DFT results

Calculations on orthorhombic YPdGe [Imm2] (r2SCAN-relaxed structure, a < c < b) with r²SCAN + Boltzmann transport with a constant mean free path (remark: this method missed its lab check; so anisotropic that a polycrystal's value can lie far from the mean) yield a weak-field ordinary Hall coefficient at 295 K with the magnetic field along the a axis of 1.20 ×10⁻¹⁰ m³/C, an ordinary Hall coefficient for B ∥ b and ω_cτ ≪ 1 at 295 K (R_H < 0 for electrons) of 6.85 ×10⁻¹⁰ m³/C, a 295 K low-field ordinary Hall coefficient (B along c, electrons negative, holes positive) of 6.82 ×10⁻¹⁰ m³/C and an ordinary ⟨R_H⟩ (295 K, B → 0, orientation average) of 4.96 ×10⁻¹⁰ m³/C. With LAK on r²SCAN geometries, we obtain for a Ga atom (bonded to 4 O; 3.66 Å from the defect) at an O vacancy holding two H (charge 0; as two H on metals; the missing O was bonded to 3 In; nearest metals In at 1.9 Å, In at 2.2 Å, In at 2.3 Å, Zn at 2.9 Å and Zn at 3.2 Å) in amorphous In-Ga-Zn oxide (In:Ga:Zn = 4:2:3) (remark: such values missed their lab check; a learned potential made the glass) a nuclear quadrupole coupling constant C_Q of ⁷¹Ga of 16.8 MHz. Calculations on the gas-phase dissociative ionization e⁻ + AsCl2(NHMe) → AsCl(NHMe)⁺ + Cl + 2 e⁻ with ωB97M-V//ωB97X-D3(BJ) (remark: not checked against measurements) yield a 0 K thermochemical limit for the reaction of 10.39 eV. With ωB97X-D3(BJ), we obtain for gaseous HfCl4(OMe2)⁺ (doublet, cation of: tetrachloro(dimethyl ether)hafnium) a zero-point energy correction of 2.375 eV. Calculations on ZnO (wurtzite), Li content 4.17% and Y content 4.17% of cation sites (no applied stress, one SQS realization with cell contents Zn44Li2Y2O48) with HSE06 (remark: this method missed its lab check) yield a theoretical band-gap energy (counting any defect levels) of 2.64 eV. With PBE0-D3(BJ)//ωB97X-D3(BJ), we obtain for the gas-phase dissociation WCl5(PMe3) → WCl5 + PMe3 (remark: not checked against measurements) a bond cleavage energy at 0 K of 1.64 eV. Calculations on an isolated pair of neutral Rh and Tl atoms (lowest electronic state found) with scalar-relativistic r²SCAN yield an energy of the highest occupied orbital at an internuclear distance of 1.5 Å of -4.04 eV, an energy of the highest occupied orbital at an internuclear distance of 1.6 Å of -3.96 eV, an energy of the highest occupied orbital at an internuclear distance of 1.8 Å of -3.92 eV, an energy of the highest occupied orbital at an internuclear distance of 2 Å of -3.89 eV, an energy of the highest occupied orbital at an internuclear distance of 2.2 Å of -4.19 eV and an energy of the highest occupied orbital at an internuclear distance of 2.4 Å of -4.22 eV. Calculations on gaseous CO(OH)2 (name: carbonic acid) with ωB97M-V//ωB97X-D3(BJ) yield a vertical ionisation energy (VIE) of 11.60 eV and an adiabatic ionization energy of 11.07 eV. With RPBE, we obtain for diffusion of the Cu self-interstitial along the metastable form of the coincidence interface of Al-terminated θ-CuAl2(001) with Ta-terminated WC-type TaN(0001) (coincidence-site match of 3:15 surface cells, θ = 15°, TaN strain 0.1%, -3.7%) (remark: the same calculation in r2SCAN missed its lab check; an idealized interface; the clean interface may be only metastable) an energy change on moving the defect from bulk CuAl2 to the boundary (negative if energetically favourable) of -1.00 eV. With ωB97X-D3(BJ), we obtain for the gas-phase formation of IrH(acac)I(CO) from Ir(acac)(CO) and HI via oxidative addition (acac: acetylacetonate) a 298 K reaction entropy at 1 bar of -146.6 J/(mol K) and a ZPE contribution to the enthalpy of reaction of 10.1 kJ/mol. Calculations on a (101) superlattice of rutile TiO2 and HfO2 (2 and 1 cation planes in turn, stress-free, space group P21/c, the ideal rutile cell's axes) with PBEsol (remark: the same calculation in PBEsol on the r2SCAN+rVV10 structure missed its lab check; the rutile cell can't hold a distortion that may lower it) yield an optical dielectric constant along the a axis of 6.14, an electronic dielectric constant ε_∞ along b of 6.30 and a high-frequency dielectric constant along c of 7.15. Calculations on a vacancy of O in wurtzite ZnO [P63mc] (net spin 0 μB at charge +2 and 1 μB at charge +1) with HSE06 (remark: one charge is never the lowest (negative U); such values missed their lab check) yield an E(q = +2, R_eq of q = +1) − E(q = +2, R_eq of q = +2) of 1.23 eV, a Huang–Rhys factor for lattice relaxation after the charge-state change +1 → +2, evaluated in charge state +2 of 74, an effective vibrational energy ħΩ of the charge +2 state along the +2/+1 configuration coordinate of 14 meV, an effective vibrational energy ħΩ of the charge +1 state along the +2/+1 configuration coordinate of 15 meV and a 0 K emission peak width (FWHM) for capture of a VBM hole by the +1 charge state of 0.41 eV. Calculations on a freestanding ZrO2 membrane with (112) faces and 8 cation layers, derived from the tetragonal P42/nmc polymorph (indexed with a = 3.6 Å, b = 3.6 Å, c = 5.2 Å, (1×2) surface cell, unpassivated) with r²SCAN+rVV10 (remark: not checked against measurements; it may have no barrier to the lower form; only metastable) yield a γ_surf (mean of both faces) of 1.91 J/m², an E − E(bulk monoclinic P21/c) of 612.7 meV per cation, an E − E_min (E_min: lowest energy found for this film) of 26 meV per cation and an absolute electrostatic potential energy difference between the vacuum regions on either side of the slab of 0.32 eV. With DD-PBE0 on HSE06 geometries, we obtain for a defect pair of a single vacancy and a substitutional Sn impurity in c-silicon (charge +1, spin 1/2, about C2h symmetry, nucleus: Si with 4 Si at 2.35 to 2.36 Å, 3.89 Å from the atom with the most spin, mean of 4 alike) (remark: sensitive to the k-mesh; the isotropic part lacks core polarization) an isotropic part of the ²⁹Si hyperfine tensor of -6.95 MHz and an axial component b of the ²⁹Si hyperfine tensor (A∥ = a + 2b) of -2.89 MHz. Calculations on P on N's site in Si2ON2 [Cmc21] with r²SCAN (remark: this charge state isn't settled) yield a net atomic charge of P from Bader analysis, defect charge state -3 of -1.86 e. Calculations on rock-salt SnP [Fm-3m] (averaged over orientations, single crystal with fully diffuse surfaces) with RPBE + a Boltzmann size-effect model (remark: not checked against measurements; its bulk resistivity comes from a calculation that missed its lab check) yield a resistivity of a 5 nm wide square wire at 295 K of 30.4 μΩ cm, a resistivity of a 10 nm wide square wire at 295 K of 20.2 μΩ cm, a resistivity of a 20 nm wide square wire at 295 K of 15.2 μΩ cm and a resistivity of a 50 nm wide square wire at 295 K of 12.4 μΩ cm. Calculations on a defect pair of an O monovacancy and a Cl substitutional on O in alpha-alumina [R-3c] (charge 0, spin 1/2, about C1 symmetry, nucleus: Al with 5 O at 1.86 to 2.05 Å, 2.43 Å from the atom with the most spin) with r²SCAN on HSE06 geometries (remark: the isotropic part lacks core polarization) yield an isotropic ²⁷Al HFCC of 532 MHz and an axial part b of the aluminum-27 hyperfine interaction (A∥ = A_iso + 2b) of 22.9 MHz. Calculations on vanadium at an interstitial site in zinc blende Si0.5Ge0.5 [F-43m] (chemically ordered alloy, total spin moment of 4 μ_B in the +1 charge state and 3 μ_B in the 0 charge state, with the 0 state in a metastable geometry) with HSE06 (remark: a lower electronic state was found; one charge would lose its carrier to a band; such values missed their lab check) yield an E(q = +1, R_eq of q = 0) − E(q = +1, R_eq of q = +1) of 0.03 eV, a Huang–Rhys factor for lattice relaxation after the charge-state change 0 → +1, evaluated in charge state +1 of 1.5, an effective vibrational energy ħΩ of the charge +1 state along the +1/0 configuration coordinate of 20 meV, an E(q = 0, R_eq of q = +1) − E(q = 0, R_eq of q = 0) of 0.01 eV, a Huang–Rhys factor for lattice relaxation after the charge-state change +1 → 0, evaluated in charge state 0 of 0.90 and an effective vibrational energy ħΩ of the charge 0 state along the +1/0 configuration coordinate of 16 meV. Calculations on the second transition state in the aqueous cleavage of the Si-O bond of Si(OH)2F-OSiH3 (a cluster model of SiO2) by HF2⁻ with NH4⁺ (3 further explicit waters, etchant at 1 mol/L, its parts already together, associative path; at this point: Si-O breaks and H transfer) with B3LYP-D4/C-PCM yield a Si–O(leaving group) distance of 2.172 angstrom and a magnitude of the imaginary frequency ν‡ of 145 1/cm. With PBEsol + non-self-consistent spin-orbit coupling, we obtain for a free-standing 4.98 nm thick (111) film of Pt [Fm-3m] (22 atomic layers, 300 K, current along [1-21]) (remark: not checked against measurements) a ballistic conductance normalised to width of 97.0 G₀/nm, a ballistic conductance per unit cross-sectional area of 1.51 ×10¹⁵ S/m², a ballistic conductance per area normalized to the bulk value of 0.851 and a conductivity relative to bulk at the same constant relaxation time of 0.758. With scalar-relativistic Hartree-Fock, we obtain for an isolated neutral Br–Mo atom pair (zero of energy at infinitely separated atoms, lowest electronic state obtained) (remark: not checked against measurements) a two-body interaction energy at 0.7 Å separation of 707.5 eV, a two-body interaction energy at 0.8 Å separation of 443.1 eV, a two-body interaction energy at 0.9 Å separation of 286.7 eV, a two-body interaction energy at 1 Å separation of 188.0 eV, a two-body interaction energy at 1.1 Å separation of 125.2 eV and a two-body interaction energy at 1.2 Å separation of 83.46 eV. Calculations on BN* dissociation to B* and N* on Ru/Si-terminated RuSi(110) (CsCl structure) with rev-vdW-DF2 (remark: not checked against measurements; the surface itself rearranges) yield an energy change of the surface reaction, each species adsorbed on its own of 0.84 eV. With harmonic transition-state theory on optB88-vdW//rev-vdW-DF2, we obtain for the reaction MoH2Cp2* → MoH2(cyclo[CCHCHCHCH])(Cp)* + H* on Mo(110) precovered with 1.7 (Cp) per nm² (1.75 nm² cell) (remark: the same calculation in rev-vdW-DF2 missed its lab check on clean surfaces' barriers; may be too fast, as any rise to the separated fragments isn't counted) a log10 of the rate constant of the forward reaction in s⁻¹ at 200 °C of 3.6, a log10 of the rate constant of the forward reaction in s⁻¹ at 300 °C of 5.3, a log10 of the rate constant of the forward reaction in s⁻¹ at 400 °C of 6.4 and a log₁₀ of the reaction probability per gas-surface collision at 300 °C, without blocking by the layer of 0.0. With r²SCAN, we obtain for a peroxide O-O dimer (self-trapped holes, defect charge +2) in amorphous In-Ga-O (3:1 In:Ga) (remark: a learned potential made the glass; not checked against measurements, and a related check on crystals missed) an inter-site SD of the +2/0 charge transition level (CTL) for sites at the top of the VB of 0.13 eV and a SD of ε(+2/0) − E_VBM over sites at the valence band top of 0.11 eV.